Simulation summary

At the GAM level, orthorhombic BaAuO<sub>2</sub> in Cmmm shows a Debye temperature from elastic wave velocities of 216.7 K.

At the GGA-PBEsol level, orthorhombic BaMgF<sub>4</sub> in Cmcm shows a Debye temperature from elastic wave velocities of 359.5 K. When BaMgF4 (orthorhombic, Cmc21) is measured, the Debye temperature is 367.4 K (293 K, from elastic constants, Hill average of measured single-crystal constants, ultrasonic pulse).

At the r²SCAN level, HfRu2Cu in P4/mmm shows a Debye temperature from elastic wave velocities of 362.4 K.

At the r²SCAN level, Cd2GeS4 in I-42m shows a Debye temperature from elastic wave velocities of 214.6 K.

At the r²SCAN level, rhombohedral Sc<sub>2</sub>YS in R-3m shows a Debye temperature from elastic wave velocities of 313.7 K.

At the optPBE-vdW level, tetragonal Ru<sub>2</sub>RhAl in P4/mmm shows a Debye temperature from elastic wave velocities of 394.5 K.

At the GGA-PBEsol level, monoclinic Ru<sub>7</sub>Al<sub>3</sub> in C2/m shows a Debye temperature from elastic wave velocities of 464.3 K.

According to GGA-PBEsol, tetragonal ScPtAg<sub>2</sub> in P4/mmm has a Debye temperature from elastic wave velocities of 208.1 K.

According to HSE, monoclinic Pb<sub>3</sub>ZnSSe<sub>3</sub> in Cm has a Debye temperature from elastic wave velocities of 149.0 K.

According to DFT-LDA, LiCd2GaSe4 in I-4 has a Debye temperature from elastic wave velocities of 206.4 K.

According to r²SCAN, rhombohedral SrLa<sub>2</sub>HfO<sub>6</sub> in R-3 has a Debye temperature from elastic wave velocities of 372.6 K.

At the GGA-PBEsol level, monoclinic Ag<sub>2</sub>CdGeO<sub>3</sub>Se in Cm shows a Debye temperature from elastic wave velocities of 166.2 K.

At the PET-OMat-S (machine-learned potential) level, monoclinic Mg<sub>2</sub>N<sub>2</sub>S in C2/m shows a Debye temperature from elastic wave velocities of 625.3 K.

At the r²SCAN level, monoclinic Y<sub>2</sub>Mg<sub>3</sub>Si<sub>2</sub> in C2/m shows a Debye temperature from elastic wave velocities of 452.9 K.

According to r²SCAN, cubic TiRhCoTl in F-43m has a Debye temperature from elastic wave velocities of 294.4 K.

According to r²SCAN, trigonal SrMnTeO<sub>6</sub> in P312 has a Debye temperature from elastic wave velocities of 456.5 K.